{"formula": "reaction TiF4(gas) + 12 SiH2Cl2(gas) ⟶ TiSi2(solid) + 8 SiHCl3(gas) + 2 SiF2(gas) + 8 H2(gas)", "xc": "RPBE//rev-vdW-DF2", "remark": "this method missed its lab check, putting depositions too far uphill", "electronic contribution to the reaction energy [eV]": 2.31, "free energy of reaction, ΔG_r, at 200 °C and a partial pressure of 1 bar for each gas [eV]": -0.31, "free energy of reaction, ΔG_r, at 300 °C and a partial pressure of 1 bar for each gas [eV]": -0.78, "free energy of reaction, ΔG_r, at 400 °C and a partial pressure of 1 bar for each gas [eV]": -1.26}
{"formula": "reaction Ru(acac)3(g) + 3/2 SiH4(g) → Ru(s) + 3/2 SiH3OC(CH3)(CHC(CH3)(O))(g) + 3 C2H4(g) + 3/2 CO2(g)", "case": "acac: acetylacetonate", "xc": "rev-vdW-DF2", "remark": "this method missed its lab check, putting depositions too far uphill", "electronic contribution to the reaction energy [eV]": 0.69, "free energy of reaction, ΔG_r, at 200 °C and a partial pressure of 1 bar for each gas [eV]": -2.20, "free energy of reaction, ΔG_r, at 300 °C and a partial pressure of 1 bar for each gas [eV]": -2.77, "free energy of reaction, ΔG_r, at 400 °C and a partial pressure of 1 bar for each gas [eV]": -3.34}
{"formula": "reaction 2 Rh(acac)3(g) + 9 Al(N(CH3)2)3(g) + 15/2 H2(g) → Rh2Al9(s) + 6 CH3CHCH2(g) + 27 CH3NCH2(g) + 6 C2H4(g) + 12 H2O(g)", "case": "acac: acetylacetonate", "xc": "rev-vdW-DF2", "remark": "this method missed its lab check, putting depositions too far uphill", "electronic contribution to the reaction energy [eV]": 31.30, "free energy of reaction, ΔG_r, at 200 °C and a partial pressure of 1 bar for each gas [eV]": 2.42, "free energy of reaction, ΔG_r, at 300 °C and a partial pressure of 1 bar for each gas [eV]": -3.17, "free energy of reaction, ΔG_r, at 400 °C and a partial pressure of 1 bar for each gas [eV]": -8.71}
{"formula": "reaction Cu(hfac)(vtms)(g) + 3/2 [AlCl3]2(g) + 7/2 H2(g) → CuAl2(s) + Al(hfac)Cl2(g) + vtms(g) + 7 HCl(g)", "case": "hfac: hexafluoroacetylacetonate, vtms: vinyltrimethylsilane, SiC5H12", "xc": "RPBE//rev-vdW-DF2", "remark": "this method missed its lab check, putting depositions too far uphill", "electronic contribution to the reaction energy [eV]": 5.84, "free energy of reaction, ΔG_r, at 200 °C and a partial pressure of 1 bar for each gas [eV]": 3.54, "free energy of reaction, ΔG_r, at 300 °C and a partial pressure of 1 bar for each gas [eV]": 3.07, "free energy of reaction, ΔG_r, at 400 °C and a partial pressure of 1 bar for each gas [eV]": 2.61}
{"formula": "the reaction 2 TiSi(s) + SiH2Cl2(g) → 3/2 TiSi2(s) + 1/2 TiCl4(g) + H2(g)", "xc": "optB88-vdW//rev-vdW-DF2", "remark": "this method missed its lab check, putting depositions too far uphill", "electronic contribution to the reaction energy [eV]": -0.25, "free energy of reaction, ΔG_r, at 200 °C and a partial pressure of 1 bar for each gas [eV]": -0.52, "free energy of reaction, ΔG_r, at 300 °C and a partial pressure of 1 bar for each gas [eV]": -0.57, "free energy of reaction, ΔG_r, at 400 °C and a partial pressure of 1 bar for each gas [eV]": -0.62}
{"formula": "reaction 3 Pt(CH2CHCH2)2(g) + SiH2Cl2(g) → Pt3Si(s) + 3 CH3CHCH2(g) + 3/2 C2H4(g) + 3 C2H2(g) + 2 HCl(g)", "xc": "RPBE//rev-vdW-DF2", "remark": "this method missed its lab check, putting depositions too far uphill", "electronic contribution to the reaction energy [eV]": 2.42, "free energy of reaction, ΔG_r, at 200 °C and a partial pressure of 1 bar for each gas [eV]": -2.20, "free energy of reaction, ΔG_r, at 300 °C and a partial pressure of 1 bar for each gas [eV]": -3.08, "free energy of reaction, ΔG_r, at 400 °C and a partial pressure of 1 bar for each gas [eV]": -3.97}
{"formula": "reaction 3 Al(CH3CH(CH2)CH3)3(g) + Ti(N(CH3)2)4(g) → Al3Ti(s) + 9 CH3C(CH2)CH3(g) + 4 CH3NCH2(g) + 13/2 H2(g)", "xc": "optB88-vdW//rev-vdW-DF2", "remark": "this method missed its lab check, putting depositions too far uphill", "electronic contribution to the reaction energy [eV]": 11.80, "free energy of reaction, ΔG_r, at 200 °C and a partial pressure of 1 bar for each gas [eV]": -0.82, "free energy of reaction, ΔG_r, at 300 °C and a partial pressure of 1 bar for each gas [eV]": -3.04, "free energy of reaction, ΔG_r, at 400 °C and a partial pressure of 1 bar for each gas [eV]": -5.27}
{"formula": "reaction Ni(iPr-dad)2(g) + 2 SiH2Cl2(g) → NiSi(s) + SiCl2(g) + 2 CH3CN(g) + 5 C2H2(g) + 2 HCN(g) + 8 H2(g) + 2 HCl(g)", "case": "iPr-dad: 1,4-diisopropyl-1,4-diazabutadiene", "xc": "r²SCAN+rVV10//rev-vdW-DF2", "remark": "this method missed its lab check, putting depositions too far uphill", "electronic contribution to the reaction energy [eV]": 23.77, "free energy of reaction, ΔG_r, at 200 °C and a partial pressure of 1 bar for each gas [eV]": 9.29, "free energy of reaction, ΔG_r, at 300 °C and a partial pressure of 1 bar for each gas [eV]": 6.78, "free energy of reaction, ΔG_r, at 400 °C and a partial pressure of 1 bar for each gas [eV]": 4.25}
{"formula": "reaction W(CH3)6(gas) + 2 SiH3N(CH3)2(gas) ⟶ WSi2(solid) + 2 CH3NCH2(gas) + 4 H2(gas) + 6 CH3(gas)", "xc": "r²SCAN+rVV10//rev-vdW-DF2", "remark": "this method missed its lab check, putting depositions too far uphill", "electronic contribution to the reaction energy [eV]": 8.49, "free energy of reaction, ΔG_r, at 200 °C and a partial pressure of 1 bar for each gas [eV]": 1.49, "free energy of reaction, ΔG_r, at 300 °C and a partial pressure of 1 bar for each gas [eV]": 0.25, "free energy of reaction, ΔG_r, at 400 °C and a partial pressure of 1 bar for each gas [eV]": -0.99}
{"formula": "the reaction 3 Al(CH3CH(CH2)CH3)3(g) + Ir(CH2CHCH2)(CO)3(g) → IrAl3(s) + 9 CH3C(CH2)CH3(g) + 3/2 C2H2(g) + 3 CO(g) + 11/2 H2(g)", "xc": "rev-vdW-DF2", "remark": "this method missed its lab check, putting depositions too far uphill", "electronic contribution to the reaction energy [eV]": 8.93, "free energy of reaction, ΔG_r, at 200 °C and a partial pressure of 1 bar for each gas [eV]": -3.15, "free energy of reaction, ΔG_r, at 300 °C and a partial pressure of 1 bar for each gas [eV]": -5.30, "free energy of reaction, ΔG_r, at 400 °C and a partial pressure of 1 bar for each gas [eV]": -7.46}
{"formula": "the reaction 3/2 RuSi(s) + Ru(dmbd)(CO)3(g) → 3/2 SiO2(s) + 5/2 Ru(s) + 13/2 C(s) + 5/2 CH4(g)", "case": "dmbd: 2,3-dimethylbutadiene", "xc": "r²SCAN+rVV10//rev-vdW-DF2", "remark": "this method missed its lab check, putting depositions too far uphill", "electronic contribution to the reaction energy [eV]": -9.41, "free energy of reaction, ΔG_r, at 200 °C and a partial pressure of 1 bar for each gas [eV]": -9.59, "free energy of reaction, ΔG_r, at 300 °C and a partial pressure of 1 bar for each gas [eV]": -9.62, "free energy of reaction, ΔG_r, at 400 °C and a partial pressure of 1 bar for each gas [eV]": -9.63}
{"formula": "reaction 13 NiSi(s) + Ni(CH2CHCH2)2(g) → 7 Ni2Si(s) + 6 SiC(s) + 5 H2(g)", "xc": "r²SCAN+rVV10//rev-vdW-DF2", "remark": "this method missed its lab check, putting depositions too far uphill", "electronic contribution to the reaction energy [eV]": -3.60, "free energy of reaction, ΔG_r, at 200 °C and a partial pressure of 1 bar for each gas [eV]": -6.38, "free energy of reaction, ΔG_r, at 300 °C and a partial pressure of 1 bar for each gas [eV]": -6.77, "free energy of reaction, ΔG_r, at 400 °C and a partial pressure of 1 bar for each gas [eV]": -7.15}
{"formula": "reaction MoOCl4(g) + 3 CH3OH(g) → Mo(s) + 3 HCHO(g) + 4 HCl(g) + H2O(g)", "xc": "rev-vdW-DF2", "remark": "this method missed its lab check, putting depositions too far uphill", "electronic contribution to the reaction energy [eV]": 4.29, "free energy of reaction, ΔG_r, at 200 °C and a partial pressure of 1 bar for each gas [eV]": 1.07, "free energy of reaction, ΔG_r, at 300 °C and a partial pressure of 1 bar for each gas [eV]": 0.53, "free energy of reaction, ΔG_r, at 400 °C and a partial pressure of 1 bar for each gas [eV]": -0.01}
{"formula": "reaction Pt(CH3)2(CO)2(g) + SiH3CH3(g) → PtSi(s) + 2 CO(g) + 3/2 H2(g) + 3 CH3(g)", "xc": "rev-vdW-DF2", "remark": "this method missed its lab check, putting depositions too far uphill", "electronic contribution to the reaction energy [eV]": 4.85, "free energy of reaction, ΔG_r, at 200 °C and a partial pressure of 1 bar for each gas [eV]": 1.53, "free energy of reaction, ΔG_r, at 300 °C and a partial pressure of 1 bar for each gas [eV]": 0.94, "free energy of reaction, ΔG_r, at 400 °C and a partial pressure of 1 bar for each gas [eV]": 0.35}
{"formula": "reaction CoCp(CO)2(g) + 4 SiH2I2(g) → CoSi2(s) + CpH(g) + 2 SiI4(g) + 2 CO(g) + 7/2 H2(g)", "xc": "RPBE//rev-vdW-DF2", "remark": "this method missed its lab check, putting depositions too far uphill", "electronic contribution to the reaction energy [eV]": 0.49, "free energy of reaction, ΔG_r, at 200 °C and a partial pressure of 1 bar for each gas [eV]": -1.35, "free energy of reaction, ΔG_r, at 300 °C and a partial pressure of 1 bar for each gas [eV]": -1.70, "free energy of reaction, ΔG_r, at 400 °C and a partial pressure of 1 bar for each gas [eV]": -2.05}
{"formula": "the reaction 3 Ir(acac)(CO)2(g) + 5 SiH3CH3(g) → Ir3Si5(s) + 3 CH3C(O)CHCCH2(g) + C2H4(g) + 9 CO(g) + 29/2 H2(g)", "case": "acac: acetylacetonate", "xc": "r²SCAN+rVV10//rev-vdW-DF2", "remark": "this method missed its lab check, putting depositions too far uphill", "electronic contribution to the reaction energy [eV]": 14.13, "free energy of reaction, ΔG_r, at 200 °C and a partial pressure of 1 bar for each gas [eV]": -0.44, "free energy of reaction, ΔG_r, at 300 °C and a partial pressure of 1 bar for each gas [eV]": -2.98, "free energy of reaction, ΔG_r, at 400 °C and a partial pressure of 1 bar for each gas [eV]": -5.54}
{"formula": "reaction Ru(C6H6)(chd)(g) + SiCl4(g) + H2(g) → RuSi(s) + 2 C6H6(g) + 4 HCl(g)", "case": "chd: 1,3-cyclohexadiene", "xc": "r²SCAN+rVV10//rev-vdW-DF2", "remark": "this method missed its lab check, putting depositions too far uphill", "electronic contribution to the reaction energy [eV]": 0.94, "free energy of reaction, ΔG_r, at 200 °C and a partial pressure of 1 bar for each gas [eV]": -1.39, "free energy of reaction, ΔG_r, at 300 °C and a partial pressure of 1 bar for each gas [eV]": -1.83, "free energy of reaction, ΔG_r, at 400 °C and a partial pressure of 1 bar for each gas [eV]": -2.26}
{"formula": "reaction MoCl4(gas) + 6 SiH2Cl2(gas) ⟶ MoSi2(solid) + 4 SiCl4(gas) + 6 H2(gas)", "xc": "r²SCAN+rVV10//rev-vdW-DF2", "remark": "this method missed its lab check, putting depositions too far uphill", "electronic contribution to the reaction energy [eV]": -4.32, "free energy of reaction, ΔG_r, at 200 °C and a partial pressure of 1 bar for each gas [eV]": -5.16, "free energy of reaction, ΔG_r, at 300 °C and a partial pressure of 1 bar for each gas [eV]": -5.29, "free energy of reaction, ΔG_r, at 400 °C and a partial pressure of 1 bar for each gas [eV]": -5.43}
{"formula": "reaction 2 Co(EtCp)2(g) + 1/2 Si2Cl6(g) → Co2Si(s) + 23/6 cyclo[C(CHCH3)CHCHCHCH](g) + 7/12 C2H4(g) + 3 HCl(g)", "xc": "optB88-vdW//rev-vdW-DF2", "remark": "this method missed its lab check, putting depositions too far uphill", "electronic contribution to the reaction energy [eV]": 5.02, "free energy of reaction, ΔG_r, at 200 °C and a partial pressure of 1 bar for each gas [eV]": 0.82, "free energy of reaction, ΔG_r, at 300 °C and a partial pressure of 1 bar for each gas [eV]": 0.05, "free energy of reaction, ΔG_r, at 400 °C and a partial pressure of 1 bar for each gas [eV]": -0.71}
{"formula": "reaction Rh(EtCp)(cod)(g) + 9/4 CH3OH(g) → Rh(s) + 15/2 C2H4(g) + 9/4 CO(g)", "case": "cod: 1,5-cyclooctadiene", "xc": "rev-vdW-DF2", "remark": "this method missed its lab check, putting depositions too far uphill", "electronic contribution to the reaction energy [eV]": 6.21, "free energy of reaction, ΔG_r, at 200 °C and a partial pressure of 1 bar for each gas [eV]": 0.23, "free energy of reaction, ΔG_r, at 300 °C and a partial pressure of 1 bar for each gas [eV]": -0.88, "free energy of reaction, ΔG_r, at 400 °C and a partial pressure of 1 bar for each gas [eV]": -1.98}
{"formula": "reaction Ni(Me-amd)2(g) + 2 Al(C2H5)3(g) → Ni(s) + 2 Al(Me-amd)(C2H5)2(g) + C2H4(g) + C2H6(g)", "case": "Me-amd: N,N'-dimethylacetamidinate", "xc": "RPBE//rev-vdW-DF2", "remark": "this method missed its lab check, putting depositions too far uphill", "electronic contribution to the reaction energy [eV]": -3.64, "free energy of reaction, ΔG_r, at 200 °C and a partial pressure of 1 bar for each gas [eV]": -4.18, "free energy of reaction, ΔG_r, at 300 °C and a partial pressure of 1 bar for each gas [eV]": -4.30, "free energy of reaction, ΔG_r, at 400 °C and a partial pressure of 1 bar for each gas [eV]": -4.41}
{"formula": "reaction Ir(C2H4)2(acac)(g) + 3/2 HCHO(g) → Ir(s) + 7/2 C2H4(g) + 7/2 CO(g) + 2 H2(g)", "case": "acac: acetylacetonate", "xc": "rev-vdW-DF2", "remark": "this method missed its lab check, putting depositions too far uphill", "electronic contribution to the reaction energy [eV]": 3.85, "free energy of reaction, ΔG_r, at 200 °C and a partial pressure of 1 bar for each gas [eV]": -1.48, "free energy of reaction, ΔG_r, at 300 °C and a partial pressure of 1 bar for each gas [eV]": -2.44, "free energy of reaction, ΔG_r, at 400 °C and a partial pressure of 1 bar for each gas [eV]": -3.40}
{"formula": "reaction 2 Ni(CH2CHCH2)Cp(g) + SiH2Cl2(g) → Ni2Si(s) + 2 CpH(g) + 2 CH2CCH2(g) + 2 HCl(g)", "xc": "rev-vdW-DF2", "remark": "this method missed its lab check, putting depositions too far uphill", "electronic contribution to the reaction energy [eV]": 1.56, "free energy of reaction, ΔG_r, at 200 °C and a partial pressure of 1 bar for each gas [eV]": -0.80, "free energy of reaction, ΔG_r, at 300 °C and a partial pressure of 1 bar for each gas [eV]": -1.25, "free energy of reaction, ΔG_r, at 400 °C and a partial pressure of 1 bar for each gas [eV]": -1.69}
{"formula": "the reaction Co(Me-amd)2(g) → Co(s) + 2 CH3CN(g) + 2 HCN(g) + H2(g) + 2 CH4(g)", "case": "Me-amd: N,N'-dimethylacetamidinate", "xc": "optB88-vdW//rev-vdW-DF2", "remark": "this method missed its lab check, putting depositions too far uphill", "electronic contribution to the reaction energy [eV]": 2.43, "free energy of reaction, ΔG_r, at 200 °C and a partial pressure of 1 bar for each gas [eV]": -2.26, "free energy of reaction, ΔG_r, at 300 °C and a partial pressure of 1 bar for each gas [eV]": -3.09, "free energy of reaction, ΔG_r, at 400 °C and a partial pressure of 1 bar for each gas [eV]": -3.93}
{"formula": "the reaction Ni(iPr-dad)2(g) + 2 SiH3N(CH3)2(g) → NiSi2(s) + iPr-dad(g) + CH3CHCH2(g) + 5/3 CH2CCH2(g) + 4 HCN(g) + 26/3 H2(g)", "case": "iPr-dad: 1,4-diisopropyl-1,4-diazabutadiene", "xc": "RPBE//rev-vdW-DF2", "remark": "this method missed its lab check, putting depositions too far uphill", "electronic contribution to the reaction energy [eV]": 8.79, "free energy of reaction, ΔG_r, at 200 °C and a partial pressure of 1 bar for each gas [eV]": -2.23, "free energy of reaction, ΔG_r, at 300 °C and a partial pressure of 1 bar for each gas [eV]": -4.13, "free energy of reaction, ΔG_r, at 400 °C and a partial pressure of 1 bar for each gas [eV]": -6.04}
{"formula": "reaction 4 [Al(N(CH3)2)3]2(g) + RuCl2(CO)3(g) → RuAl6(s) + 2 AlCl(g) + 12 HN(CH3)2(g) + 12 CH3NCH2(g) + 3 CO(g)", "xc": "optB88-vdW//rev-vdW-DF2", "remark": "this method missed its lab check, putting depositions too far uphill", "electronic contribution to the reaction energy [eV]": 30.59, "free energy of reaction, ΔG_r, at 200 °C and a partial pressure of 1 bar for each gas [eV]": 9.75, "free energy of reaction, ΔG_r, at 300 °C and a partial pressure of 1 bar for each gas [eV]": 5.76, "free energy of reaction, ΔG_r, at 400 °C and a partial pressure of 1 bar for each gas [eV]": 1.81}
{"formula": "reaction RuCl2(CO)3(gas) + 4 Al(CH3)3(gas) ⟶ RuAl2(solid) + 2 Al(CH3)2Cl(gas) + 3 CO(gas) + 8 CH3(gas)", "xc": "rev-vdW-DF2", "remark": "this method missed its lab check, putting depositions too far uphill", "electronic contribution to the reaction energy [eV]": 12.10, "free energy of reaction, ΔG_r, at 200 °C and a partial pressure of 1 bar for each gas [eV]": 6.20, "free energy of reaction, ΔG_r, at 300 °C and a partial pressure of 1 bar for each gas [eV]": 5.14, "free energy of reaction, ΔG_r, at 400 °C and a partial pressure of 1 bar for each gas [eV]": 4.10}
{"formula": "reaction 7 Al3Ti(s) + Ti(N(CH3)2)4(g) → 4 AlN(s) + 8 TiC(s) + 17 Al(s) + 12 H2(g)", "xc": "r²SCAN+rVV10//rev-vdW-DF2", "remark": "this method missed its lab check, putting depositions too far uphill", "electronic contribution to the reaction energy [eV]": -10.85, "free energy of reaction, ΔG_r, at 200 °C and a partial pressure of 1 bar for each gas [eV]": -19.28, "free energy of reaction, ΔG_r, at 300 °C and a partial pressure of 1 bar for each gas [eV]": -20.47, "free energy of reaction, ΔG_r, at 400 °C and a partial pressure of 1 bar for each gas [eV]": -21.68}
{"formula": "the reaction 3 MoO2Br2(g) + 10 SiCl4(g) + 20 H2(g) → Mo3Si(s) + 3 SiBr2(g) + 6 SiO(g) + 40 HCl(g)", "xc": "r²SCAN+rVV10//rev-vdW-DF2", "remark": "this method missed its lab check, putting depositions too far uphill", "electronic contribution to the reaction energy [eV]": 43.77, "free energy of reaction, ΔG_r, at 200 °C and a partial pressure of 1 bar for each gas [eV]": 30.72, "free energy of reaction, ΔG_r, at 300 °C and a partial pressure of 1 bar for each gas [eV]": 28.06, "free energy of reaction, ΔG_r, at 400 °C and a partial pressure of 1 bar for each gas [eV]": 25.43}
{"formula": "the reaction 2 Ru(chd)(CO)3(g) + 3 SiH2I2(g) → Ru2Si3(s) + 2 chd(g) + 6 CO(g) + 3 H2(g) + 3 I2(g)", "case": "chd: 1,3-cyclohexadiene", "xc": "RPBE//rev-vdW-DF2", "remark": "this method missed its lab check, putting depositions too far uphill", "electronic contribution to the reaction energy [eV]": 5.77, "free energy of reaction, ΔG_r, at 200 °C and a partial pressure of 1 bar for each gas [eV]": -0.31, "free energy of reaction, ΔG_r, at 300 °C and a partial pressure of 1 bar for each gas [eV]": -1.46, "free energy of reaction, ΔG_r, at 400 °C and a partial pressure of 1 bar for each gas [eV]": -2.60}
{"formula": "reaction 19/12 TiSi2(s) + TiCpCl3(g) → 19/6 SiC(s) + 11/6 TiC(s) + 3/4 TiCl4(g) + 5/2 H2(g)", "xc": "RPBE//rev-vdW-DF2", "remark": "this method missed its lab check, putting depositions too far uphill", "electronic contribution to the reaction energy [eV]": -0.76, "free energy of reaction, ΔG_r, at 200 °C and a partial pressure of 1 bar for each gas [eV]": -2.31, "free energy of reaction, ΔG_r, at 300 °C and a partial pressure of 1 bar for each gas [eV]": -2.51, "free energy of reaction, ΔG_r, at 400 °C and a partial pressure of 1 bar for each gas [eV]": -2.70}
{"formula": "reaction 7 CoSi2(s) + Co(CO)4(g) → 8 CoSi(s) + 2 SiO2(s) + 4 SiC(s)", "xc": "r²SCAN+rVV10//rev-vdW-DF2", "remark": "this method missed its lab check, putting depositions too far uphill", "electronic contribution to the reaction energy [eV]": -15.42, "free energy of reaction, ΔG_r, at 200 °C and a partial pressure of 1 bar for each gas [eV]": -13.38, "free energy of reaction, ΔG_r, at 300 °C and a partial pressure of 1 bar for each gas [eV]": -12.98, "free energy of reaction, ΔG_r, at 400 °C and a partial pressure of 1 bar for each gas [eV]": -12.57}